At the r2SCAN0 level, Sr15LaAcHf15O48 (P1) shows an E_f of -3.67 eV per atom.